Computed values

At the r²SCAN level, a Zn atom (bonded to 4 O; 3.85 Å from the defect) at an O vacancy (charge +2; the missing O was bonded to 1 In, 1 Ga and 1 Zn; nearest metals Ga at 2.1 Å, Zn at 2.1 Å, In at 2.5 Å, Ga at 3.0 Å and Zn at 3.4 Å) in a-InGaZnO4 (remark: such values missed their lab check; a learned potential made the glass) shows a quadrupole coupling C_Q of ⁶⁷Zn of 19.4 MHz and a field-gradient asymmetry η of 0.77.